Relaxed structures from a DFT study of an N dangling bond (backed by two Ga and one Al) near the interface of SiO2 on the polar faces of Al0.25Ga0.75N

They can include metastable forms and reference structures, such as a clean host or a free molecule. Learned potentials proposed many of the starting structures, and made any amorphous part.

A reaction's end (Al20Ga59H8N75O73Si33), relaxed in r2SCAN:
268
Lattice="11.4786 0 0 -0.4415 11.4701 0 0.8757 -0.6175 24.9292" pbc="T T T"
N 2.287 8.854 0.446
N 8.489 7.177 0.491
N 4.609 11.073 0.597
N 9.396 4.151 0.679
N 3.275 5.712 0.718
N 0.156 6.444 0.727
N 5.413 7.932 0.699
N 6.233 4.895 0.751
N 7.778 10.323 0.843
N 1.861 0.423 0.855
N 10.369 1.129 0.938
N 7.224 1.906 0.877
N 1.015 3.36 0.897
N 10.748 9.566 0.854
N 4.13 2.695 0.963
Ga 10.291 7.701 1.248
Ga 4.085 9.301 1.227
Ga 11.206 4.641 1.317
Ga 8.03 5.402 1.261
Ga 1.913 7.022 1.282
Ga 7.213 8.508 1.319
Al 1.041 10.063 1.308
Ga 6.787 0.088 1.366
Ga 3.741 0.863 1.351
Ga 9.007 2.409 1.437
Ga 2.705 3.942 1.397
Al 4.997 6.163 1.383
Al 0.595 1.714 1.492
Ga 5.897 3.175 1.511
Al 9.478 10.846 1.46
N 8.027 5.451 3.247
N 10.267 7.728 3.223
N 4.101 9.229 3.227
N 1.098 9.983 3.212
N 6.769 0.089 3.311
N 3.716 0.853 3.304
N 11.15 4.704 3.301
N 5.001 6.22 3.283
N 1.969 7.016 3.266
N 7.154 8.485 3.264
N 9.434 10.793 3.324
N 0.611 1.611 3.358
N 8.972 2.405 3.367
N 5.908 3.206 3.421
N 2.817 4 3.372
Ga 1.94 0.324 3.906
Ga 1.026 3.438 3.912
Ga 9.393 4.219 3.936
Al 6.313 4.978 3.927
Al 3.257 5.742 3.913
Ga 0.156 6.478 3.88
Ga 8.511 7.221 3.901
Al 5.418 7.986 3.871
Al 2.378 8.758 3.893
Ga 10.776 9.501 3.878
Ga 7.653 10.271 3.93
Ga 4.568 11.021 3.931
Ga 10.318 1.119 3.958
Ga 7.204 1.877 3.98
Ga 4.112 2.667 3.953
N 1.939 0.338 5.845
N 6.322 4.976 5.824
N 3.231 5.761 5.82
N 5.412 8.029 5.784
N 2.403 8.742 5.819
N 10.774 9.515 5.824
N 10.312 1.111 5.887
N 7.188 1.839 5.914
N 4.114 2.648 5.895
N 0.991 3.444 5.869
N 9.435 4.215 5.885
N 0.185 6.457 5.86
N 8.521 7.248 5.855
N 7.62 10.31 5.885
N 4.598 11.009 5.894
Al 1.925 6.984 6.428
Al 6.764 0.089 6.494
Ga 3.7 0.843 6.49
Ga 0.616 1.63 6.475
Ga 8.977 2.401 6.469
Ga 5.894 3.189 6.495
Ga 2.773 3.959 6.451
Al 11.184 4.696 6.45
Ga 8.077 5.465 6.524
Ga 5.006 6.248 6.508
Ga 10.303 7.743 6.466
Ga 7.173 8.506 6.504
Al 4.14 9.256 6.46
Ga 1.056 10.031 6.47
Ga 9.429 10.78 6.463
N 11.185 4.669 8.34
N 1.931 6.963 8.332
N 6.763 0.108 8.39
N 3.675 0.886 8.445
N 0.652 1.579 8.422
N 8.977 2.386 8.388
N 2.812 3.919 8.393
N 10.279 7.772 8.415
N 4.18 9.232 8.375
N 1.069 10.094 8.435
N 9.441 10.767 8.399
N 5.867 3.228 8.451
N 8.037 5.446 8.478
N 5.062 6.247 8.506
N 7.135 8.482 8.471
Al 4.117 2.678 8.946
Ga 0.12 6.463 8.946
Ga 2.383 8.759 8.927
Ga 10.313 1.105 8.981
Ga 7.209 1.91 9.033
Ga 1.034 3.393 9.038
Ga 9.42 4.168 9.024
Ga 3.275 5.684 9.034
Ga 7.66 10.282 9.011
Ga 4.563 11.044 9.036
Al 1.958 0.371 9.054
Al 6.323 4.951 9.138
Ga 8.518 7.241 9.111
Ga 10.78 9.536 9.084
Al 5.424 8.008 9.157
N 4.09 2.728 10.785
N 10.306 1.12 10.887
N 9.438 4.104 10.937
N 0.157 6.489 10.873
N 2.365 8.686 10.865
N 7.697 10.29 10.93
N 1.994 0.391 11.006
N 7.258 1.915 10.985
N 0.997 3.31 10.986
N 3.207 5.72 11.025
N 4.537 11.024 11.025
N 6.321 4.93 11.098
N 8.541 7.243 11.053
N 10.832 9.578 11.085
Al 1.879 6.952 11.194
N 5.348 8.079 11.152
Ga 6.797 0.114 11.53
Ga 3.807 1.001 11.514
Ga 11.203 4.672 11.523
Ga 9.438 10.832 11.539
Al 0.556 1.543 11.567
Al 9.025 2.37 11.564
Ga 5.823 3.082 11.583
Ga 1.182 10.053 11.578
Ga 2.751 3.891 11.658
Ga 8.165 5.407 11.664
Ga 10.336 7.739 11.749
Ga 7.224 8.538 11.693
Al 3.949 9.337 11.662
Ga 4.981 6.212 11.796
O 5.073 1.964 13.037
O 2.684 9.768 13.11
O 11.724 0.967 13.19
H 2.798 3.773 13.177
O 6.956 -0.066 13.302
O 9.31 2.132 13.258
O 11.396 5.131 13.266
H 10.546 7.853 13.263
O 8.696 5.255 13.382
O 7.54 8.91 13.462
O 5.01 6.015 13.621
O 9.103 11.034 13.743
Si 10.303 1.084 13.964
Si 7.521 10.406 14.042
Si 10.088 5.234 14.188
Si 5.209 2.257 14.646
O 3.284 7.687 14.567
Si 3.023 9.27 14.666
O 6.388 3.398 14.768
Si 4.148 6.353 14.939
O 4.421 10.019 14.904
O 3.737 2.709 15.149
O 10.151 4.002 15.229
O 3 5.23 15.223
O 10.105 6.551 15.172
O 10.625 1.456 15.503
O 5.607 1 15.573
O 6.948 10.475 15.567
O 1.153 3.235 15.669
Si 2.687 3.749 15.801
O 1.914 9.52 15.817
Si 5.396 10.898 15.849
O 7.755 5.592 15.887
Si 11.068 2.953 16.011
Si 7.123 4.076 16.057
O 5.044 6.6 16.311
Si 8.954 6.669 16.282
O 8.65 8.269 16.52
O 10.945 9.646 16.64
O 8.132 3.014 16.742
O 5.917 4.283 17.129
Si 0.989 9.367 17.155
Si 9.494 9.393 17.346
O 4.923 10.518 17.341
O 2.961 3.798 17.372
O 10.626 3.065 17.581
Si 5.588 5.784 17.64
O 8.645 10.752 17.627
O 9.471 6.179 17.739
O 1.083 7.908 17.905
Si 9.067 2.976 18.077
O 1.473 10.507 18.227
O 6.916 6.294 18.473
Si 3.14 4.618 18.727
O 4.38 5.665 18.699
O 9.902 8.916 18.847
O 8.874 1.598 18.877
Si 8.424 5.792 18.916
Si 4.962 10.976 18.888
Si 8.497 0.04 18.957
O 1.828 5.524 18.997
O 4.524 0.867 19.053
O 8.575 4.178 19.066
O 6.926 -0.104 19.175
Si 1.38 7.052 19.28
Si 1.724 -0.387 19.741
O 3.447 3.424 19.763
O 4.47 9.709 19.793
O 2.15 1.167 19.928
Si 3.642 1.845 20.01
O 2.6 7.812 20.019
Si 9.986 9.849 20.182
O 11.227 10.877 20.17
O 8.891 6.524 20.274
O 11.568 6.88 20.264
O 8.696 10.8 20.269
Si 3.285 9.095 20.723
O 2.178 10.274 20.813
Si 10.18 7.132 21.052
O 10.071 8.729 21.323
O 4.4 1.889 21.433
H 1.44 2.685 21.653
O 5.742 -0.28 22.129
H 1.846 3.13 22.097
O 3.646 8.643 22.247
Si 5.269 1.179 22.573
O 10.081 6.463 22.55
H 1.706 1.675 22.988
O 5.322 4.153 23.25
O 6.159 8.643 23.178
O 6.477 1.932 23.343
O 10.298 1.97 23.289
O 11.445 4.362 23.283
O 2.752 4.778 23.277
O 1.518 7.356 23.264
O 1.514 0.785 23.355
O 8.769 4.087 23.376
O 7.397 6.252 23.407
O 4.696 6.604 23.54
O 8.214 -0.556 23.563
O 8.739 8.329 23.561
Si 2.696 8.387 23.558
O 2.023 9.898 23.633
Ga 6.024 10.377 23.556
O 10.336 10.351 23.604
O 4.07 0.779 23.688
Ga 7.008 3.725 23.739
Ga 1.192 5.602 23.716
Si 8.955 6.742 23.681
Si 10.215 3.494 23.801
Si 4.193 5.079 23.853
Si 6.153 7.238 23.853
Ga 11.17 0.592 23.95
Si 8.862 9.849 24.003
Si 2.777 -0.066 24.06
H 8.05 1.266 24.782
H 11.572 9.027 24.761
H 5.081 2.117 24.879

A reaction's end (Al20Ga59H8N75O73Si33), relaxed in r2SCAN:
268
Lattice="11.4786 0 0 -0.4415 11.4701 0 0.8757 -0.6175 24.9292" pbc="T T T"
N 2.295 8.834 0.446
N 8.492 7.17 0.489
N 4.622 11.057 0.585
N 9.399 4.149 0.69
N 6.238 4.888 0.748
N 3.291 5.712 0.724
N 0.157 6.442 0.709
N 5.419 7.926 0.687
N 1.031 3.389 0.85
N 10.753 9.56 0.844
N 7.784 10.319 0.841
N 1.877 0.411 0.864
N 10.371 1.127 0.929
N 7.223 1.898 0.868
N 4.131 2.692 0.953
Ga 10.29 7.709 1.234
Ga 4.092 9.295 1.216
Ga 6.791 0.078 1.349
Ga 3.743 0.843 1.309
Ga 11.151 4.695 1.342
Ga 8.027 5.402 1.257
Ga 1.918 7.028 1.27
Ga 7.218 8.509 1.306
Al 1.05 10.062 1.283
Ga 9.011 2.385 1.409
Ga 2.783 3.969 1.43
Al 5.017 6.169 1.379
Al 9.483 10.85 1.438
Al 0.591 1.651 1.458
Ga 5.908 3.164 1.501
N 8.034 5.448 3.245
N 10.274 7.721 3.214
N 4.106 9.225 3.221
N 1.102 9.983 3.2
N 6.775 0.086 3.301
N 3.726 0.853 3.284
N 0.626 1.643 3.322
N 11.17 4.689 3.287
N 5.006 6.217 3.28
N 1.972 7.013 3.258
N 7.16 8.483 3.257
N 9.445 10.793 3.311
N 8.974 2.403 3.352
N 5.91 3.204 3.413
N 2.807 3.996 3.363
Ga 1.95 0.327 3.878
Ga 10.325 1.122 3.933
Ga 4.122 2.652 3.946
Ga 1.03 3.434 3.949
Ga 9.391 4.209 3.927
Al 6.319 4.975 3.923
Al 3.262 5.748 3.91
Ga 0.163 6.481 3.876
Ga 8.515 7.222 3.895
Al 5.424 7.988 3.866
Al 2.382 8.761 3.883
Ga 10.783 9.501 3.865
Ga 7.661 10.272 3.917
Ga 4.574 11.02 3.917
Ga 7.21 1.871 3.969
N 1.94 0.341 5.824
N 6.327 4.975 5.819
N 3.234 5.758 5.813
N 8.525 7.247 5.849
N 5.416 8.028 5.78
N 2.406 8.74 5.811
N 10.777 9.514 5.813
N 10.321 1.113 5.867
N 7.192 1.839 5.905
N 4.116 2.65 5.887
N 0.996 3.445 5.88
N 9.443 4.215 5.874
N 0.187 6.452 5.851
N 7.625 10.31 5.875
N 4.6 11.009 5.885
Al 1.929 6.985 6.423
Al 6.767 0.088 6.486
Ga 3.701 0.841 6.48
Ga 0.619 1.623 6.475
Ga 8.983 2.399 6.458
Ga 5.899 3.188 6.49
Ga 2.782 3.96 6.457
Al 11.185 4.698 6.456
Ga 8.082 5.465 6.519
Ga 5.012 6.249 6.504
Ga 10.306 7.744 6.461
Ga 7.177 8.507 6.498
Al 4.143 9.256 6.453
Ga 1.059 10.033 6.457
Ga 9.433 10.781 6.451
N 11.187 4.67 8.341
N 1.932 6.963 8.325
N 6.764 0.108 8.383
N 3.676 0.887 8.436
N 0.654 1.578 8.419
N 8.981 2.386 8.378
N 5.869 3.229 8.445
N 2.814 3.921 8.393
N 10.281 7.773 8.409
N 4.181 9.233 8.369
N 1.071 10.096 8.425
N 9.443 10.768 8.388
N 8.039 5.446 8.473
N 5.063 6.248 8.501
N 7.137 8.482 8.465
Al 4.12 2.677 8.944
Ga 0.122 6.465 8.945
Ga 2.384 8.761 8.922
Ga 10.313 1.104 8.977
Ga 7.211 1.91 9.027
Ga 1.035 3.393 9.039
Ga 9.42 4.167 9.022
Ga 3.277 5.687 9.035
Ga 7.662 10.283 9.005
Ga 4.564 11.044 9.031
Al 1.961 0.371 9.052
Al 6.324 4.952 9.136
Ga 8.519 7.242 9.107
Ga 10.783 9.539 9.079
Al 5.425 8.01 9.154
N 4.089 2.729 10.781
N 10.305 1.12 10.882
N 9.437 4.104 10.934
N 0.157 6.491 10.87
N 2.365 8.688 10.86
N 7.698 10.291 10.924
N 1.996 0.391 11.003
N 7.259 1.916 10.978
N 0.997 3.31 10.985
N 3.206 5.723 11.022
N 8.541 7.245 11.049
N 4.537 11.024 11.021
N 6.32 4.933 11.099
N 5.347 8.08 11.149
N 10.832 9.58 11.08
Al 1.879 6.955 11.194
Ga 6.798 0.114 11.526
Ga 3.809 1.003 11.513
Ga 11.203 4.673 11.523
Ga 9.438 10.832 11.54
Al 0.554 1.541 11.565
Al 9.025 2.369 11.561
Ga 5.823 3.083 11.581
Ga 1.183 10.054 11.581
Ga 2.752 3.892 11.658
Ga 8.165 5.409 11.664
Ga 10.335 7.741 11.747
Ga 7.223 8.54 11.691
Al 3.948 9.338 11.662
Ga 4.979 6.215 11.802
O 5.072 1.971 13.033
O 2.678 9.757 13.111
O 11.718 0.954 13.183
H 2.802 3.783 13.177
O 6.949 -0.065 13.297
O 9.311 2.129 13.254
O 11.398 5.138 13.263
H 10.542 7.856 13.261
O 8.701 5.26 13.379
O 7.529 8.912 13.461
O 4.989 6.031 13.629
O 9.093 11.033 13.744
Si 10.3 1.079 13.963
Si 7.507 10.407 14.046
Si 10.091 5.236 14.189
Si 5.208 2.27 14.643
O 3.272 7.696 14.607
Si 3.009 9.281 14.681
O 6.386 3.412 14.761
O 4.403 10.04 14.911
Si 4.139 6.359 14.96
O 3.735 2.716 15.144
O 10.156 3.997 15.22
O 2.997 5.231 15.248
O 10.107 6.549 15.177
O 10.629 1.454 15.5
O 5.614 1.016 15.567
O 6.927 10.475 15.568
O 1.156 3.236 15.683
Si 2.691 3.747 15.822
O 1.896 9.548 15.824
O 7.759 5.588 15.888
Si 5.38 10.915 15.859
Si 11.069 2.951 16.011
Si 7.124 4.074 16.058
O 5.043 6.595 16.327
Si 8.954 6.666 16.286
O 8.643 8.264 16.517
O 10.927 9.658 16.647
O 8.132 3.004 16.734
O 5.921 4.277 17.132
Si 0.974 9.394 17.166
O 4.887 10.564 17.349
O 2.977 3.775 17.392
Si 9.478 9.391 17.35
O 10.62 3.064 17.576
O 8.619 10.743 17.63
Si 5.586 5.773 17.655
O 9.469 6.177 17.744
O 1.075 7.932 17.909
Si 9.062 2.966 18.074
O 1.444 10.533 18.242
O 6.916 6.288 18.481
Si 3.131 4.609 18.745
O 4.385 5.641 18.718
O 9.882 8.907 18.849
Si 5.373 -0.458 18.903
O 8.88 1.588 18.875
Si 8.424 5.781 18.92
Si 8.476 0.036 18.96
O 1.825 5.54 18.962
O 4.49 0.893 19.107
O 8.561 4.167 19.058
O 6.902 -0.073 19.167
Si 1.38 7.063 19.273
Si 1.69 -0.374 19.767
O 3.398 3.436 19.812
O 4.45 9.728 19.789
O 2.106 1.176 19.966
O 2.604 7.811 20.016
Si 3.589 1.856 20.074
H 11.487 3.466 20.071
Si 9.958 9.837 20.187
O 11.193 10.868 20.183
O 8.899 6.495 20.285
O 11.574 6.884 20.265
O 8.66 10.779 20.27
Si 3.271 9.105 20.719
H 11.409 3.497 20.81
O 2.148 10.266 20.82
Si 10.186 7.119 21.054
O 10.048 8.712 21.325
O 4.349 1.89 21.496
O 5.79 -0.265 22.081
O 3.648 8.655 22.242
Si 5.254 1.153 22.59
O 10.104 6.449 22.561
O 5.346 4.169 23.241
O 1.553 7.312 23.241
O 6.154 8.63 23.158
O 11.482 4.272 23.296
O 2.752 4.699 23.344
O 6.455 1.927 23.366
O 10.202 1.911 23.382
O 8.782 4.098 23.384
O 7.4 6.247 23.397
O 1.551 0.877 23.494
O 4.684 6.599 23.538
Si 2.7 8.378 23.549
Ga 6.021 10.369 23.523
O 8.208 -0.569 23.563
O 8.74 8.322 23.568
O 10.343 10.344 23.613
O 4.134 0.652 23.732
Ga 7.02 3.709 23.728
Ga 1.191 5.572 23.684
Si 8.959 6.735 23.676
O 2.007 9.862 23.669
Si 10.209 3.454 23.804
Si 6.152 7.23 23.838
Ga 11.285 0.587 23.878
Si 4.204 5.068 23.851
Si 2.72 -0.057 24.032
Si 8.87 9.851 23.996
H 8.062 1.253 24.771
H 1.936 2.762 24.753
H 11.573 9.035 24.752
H 5.096 2.119 24.868

A reaction's end (Al20Ga59H8N75O73Si33), relaxed in r2SCAN:
268
Lattice="11.4786 0 0 -0.4415 11.4701 0 0.8757 -0.6175 24.9292" pbc="T T T"
N 2.295 8.834 0.446
N 8.491 7.169 0.489
N 4.621 11.057 0.585
N 9.398 4.149 0.69
N 6.237 4.888 0.748
N 3.29 5.712 0.724
N 0.157 6.441 0.709
N 5.418 7.926 0.687
N 1.03 3.389 0.849
N 10.752 9.56 0.844
N 7.783 10.318 0.84
N 1.876 0.41 0.864
N 10.371 1.126 0.929
N 7.222 1.898 0.867
N 4.13 2.692 0.953
Ga 10.289 7.708 1.234
Ga 4.091 9.295 1.216
Ga 6.79 0.078 1.349
Ga 3.742 0.843 1.309
Ga 11.151 4.694 1.342
Ga 8.027 5.401 1.257
Ga 1.917 7.028 1.27
Ga 7.217 8.509 1.306
Al 1.049 10.062 1.282
Ga 9.01 2.385 1.409
Ga 2.783 3.969 1.429
Al 5.016 6.169 1.378
Al 9.482 10.85 1.438
Al 0.59 1.651 1.458
Ga 5.907 3.164 1.501
N 8.033 5.448 3.245
N 10.273 7.72 3.214
N 4.105 9.224 3.221
N 1.101 9.982 3.2
N 6.774 0.086 3.301
N 3.725 0.853 3.284
N 0.625 1.643 3.322
N 11.169 4.688 3.287
N 5.006 6.217 3.279
N 1.971 7.013 3.258
N 7.159 8.483 3.256
N 9.444 10.793 3.311
N 8.973 2.403 3.352
N 5.909 3.204 3.413
N 2.806 3.996 3.362
Ga 1.949 0.327 3.878
Ga 10.324 1.122 3.932
Ga 4.121 2.652 3.946
Ga 1.03 3.434 3.949
Ga 9.391 4.208 3.927
Al 6.318 4.975 3.922
Al 3.261 5.748 3.909
Ga 0.162 6.481 3.876
Ga 8.514 7.221 3.894
Al 5.423 7.987 3.866
Al 2.381 8.76 3.883
Ga 10.782 9.5 3.864
Ga 7.661 10.272 3.917
Ga 4.572 11.019 3.917
Ga 7.209 1.871 3.969
N 1.939 0.341 5.824
N 6.326 4.974 5.819
N 3.233 5.758 5.813
N 8.524 7.247 5.849
N 5.415 8.028 5.779
N 2.405 8.74 5.811
N 10.776 9.513 5.813
N 10.32 1.113 5.867
N 7.192 1.838 5.905
N 4.115 2.65 5.886
N 0.995 3.445 5.88
N 9.442 4.215 5.874
N 0.186 6.452 5.851
N 7.624 10.31 5.875
N 4.6 11.008 5.885
Al 1.928 6.984 6.423
Al 6.766 0.087 6.485
Ga 3.7 0.841 6.48
Ga 0.618 1.623 6.474
Ga 8.982 2.398 6.458
Ga 5.898 3.187 6.49
Ga 2.781 3.96 6.457
Al 11.184 4.698 6.455
Ga 8.081 5.464 6.519
Ga 5.011 6.248 6.504
Ga 10.305 7.744 6.46
Ga 7.176 8.507 6.498
Al 4.142 9.256 6.453
Ga 1.058 10.032 6.457
Ga 9.432 10.78 6.45
N 11.186 4.67 8.341
N 1.931 6.963 8.325
N 6.763 0.108 8.383
N 3.675 0.887 8.436
N 0.653 1.578 8.419
N 8.98 2.385 8.378
N 5.868 3.228 8.445
N 2.813 3.92 8.393
N 10.28 7.772 8.409
N 4.18 9.232 8.369
N 1.07 10.096 8.424
N 9.442 10.768 8.388
N 8.038 5.445 8.472
N 5.062 6.247 8.501
N 7.136 8.482 8.465
Al 4.119 2.677 8.944
Ga 0.121 6.465 8.945
Ga 2.383 8.76 8.922
Ga 10.312 1.103 8.976
Ga 7.21 1.91 9.026
Ga 1.034 3.392 9.039
Ga 9.419 4.166 9.022
Ga 3.276 5.686 9.035
Ga 7.661 10.283 9.005
Ga 4.563 11.044 9.03
Al 1.96 0.37 9.051
Al 6.323 4.952 9.136
Ga 8.518 7.242 9.107
Ga 10.782 9.538 9.078
Al 5.425 8.009 9.154
N 4.089 2.729 10.781
N 10.304 1.12 10.882
N 9.436 4.104 10.934
N 0.157 6.49 10.87
N 2.364 8.688 10.86
N 7.697 10.291 10.924
N 1.995 0.391 11.002
N 7.258 1.916 10.978
N 0.996 3.309 10.985
N 3.205 5.722 11.022
N 8.54 7.245 11.049
N 4.536 11.024 11.021
N 6.319 4.932 11.099
N 5.346 8.08 11.148
N 10.831 9.579 11.079
Al 1.878 6.954 11.194
Ga 6.797 0.113 11.526
Ga 3.808 1.003 11.513
Ga 11.202 4.673 11.523
Ga 9.437 10.832 11.54
Al 0.554 1.54 11.565
Al 9.024 2.369 11.561
Ga 5.823 3.083 11.581
Ga 1.182 10.053 11.58
Ga 2.751 3.892 11.658
Ga 8.165 5.408 11.664
Ga 10.334 7.741 11.746
Ga 7.222 8.54 11.69
Al 3.947 9.337 11.662
Ga 4.978 6.215 11.802
O 5.072 1.972 13.033
O 2.678 9.756 13.112
O 11.717 0.953 13.183
H 2.801 3.783 13.177
O 6.949 -0.065 13.297
O 9.311 2.129 13.254
O 11.397 5.138 13.263
H 10.541 7.856 13.26
O 8.7 5.26 13.379
O 7.528 8.912 13.46
O 4.989 6.032 13.629
O 9.092 11.033 13.744
Si 10.299 1.079 13.963
Si 7.506 10.407 14.046
Si 10.091 5.236 14.189
Si 5.208 2.27 14.643
O 3.272 7.697 14.61
Si 3.009 9.281 14.682
O 6.386 3.412 14.762
O 4.402 10.041 14.912
Si 4.139 6.359 14.96
O 3.735 2.716 15.145
O 10.156 3.997 15.22
O 2.997 5.231 15.248
O 10.107 6.548 15.177
O 10.629 1.454 15.499
O 5.615 1.017 15.567
O 6.927 10.474 15.568
O 1.156 3.235 15.683
Si 2.691 3.746 15.822
O 1.895 9.549 15.824
O 7.759 5.587 15.889
Si 5.38 10.915 15.859
Si 11.069 2.951 16.011
Si 7.125 4.073 16.059
O 5.043 6.594 16.328
Si 8.955 6.666 16.287
O 8.643 8.264 16.518
O 10.926 9.659 16.648
O 8.133 3.003 16.734
O 5.922 4.276 17.133
Si 0.973 9.395 17.167
O 2.977 3.775 17.392
Si 9.477 9.391 17.351
O 4.889 10.565 17.35
O 10.621 3.064 17.576
O 8.617 10.743 17.631
Si 5.587 5.773 17.656
O 9.47 6.177 17.745
O 1.075 7.934 17.91
Si 9.063 2.965 18.075
O 1.443 10.535 18.242
O 6.917 6.288 18.482
Si 3.131 4.61 18.745
O 4.385 5.641 18.719
O 9.881 8.907 18.85
Si 5.373 -0.457 18.904
O 8.882 1.588 18.876
Si 8.425 5.781 18.921
Si 8.475 0.037 18.962
O 1.826 5.541 18.962
O 4.488 0.894 19.107
O 8.563 4.167 19.058
O 6.901 -0.069 19.169
Si 1.38 7.064 19.273
Si 1.689 -0.372 19.767
O 3.396 3.437 19.813
O 4.45 9.729 19.79
O 2.104 1.178 19.967
O 2.604 7.812 20.016
Si 3.588 1.856 20.075
H 11.491 3.512 20.069
Si 9.957 9.837 20.188
O 11.192 10.869 20.184
O 8.899 6.495 20.286
O 11.575 6.885 20.266
O 8.659 10.778 20.271
Si 3.271 9.106 20.72
H 11.419 3.531 20.808
O 2.148 10.267 20.82
Si 10.186 7.119 21.054
O 10.048 8.712 21.325
O 4.348 1.891 21.496
O 5.789 -0.264 22.081
O 3.647 8.656 22.242
Si 5.253 1.154 22.59
O 10.104 6.449 22.561
O 5.345 4.169 23.24
O 1.552 7.312 23.24
O 6.153 8.63 23.157
O 11.482 4.272 23.296
O 2.752 4.699 23.344
O 6.454 1.927 23.366
O 10.201 1.911 23.381
O 8.781 4.098 23.384
O 7.4 6.247 23.396
O 1.55 0.877 23.494
O 4.683 6.599 23.538
Si 2.699 8.378 23.549
Ga 6.02 10.368 23.523
O 8.207 -0.569 23.563
O 8.739 8.322 23.568
O 10.342 10.343 23.613
O 4.133 0.652 23.732
Ga 7.019 3.709 23.728
Ga 1.19 5.572 23.683
Si 8.958 6.735 23.676
O 2.005 9.862 23.669
Si 10.208 3.454 23.803
Si 6.151 7.23 23.838
Ga 11.284 0.587 23.877
Si 4.203 5.068 23.85
Si 2.719 -0.057 24.032
Si 8.869 9.851 23.996
H 8.061 1.253 24.771
H 1.935 2.762 24.753
H 11.573 9.035 24.752
H 5.096 2.118 24.868
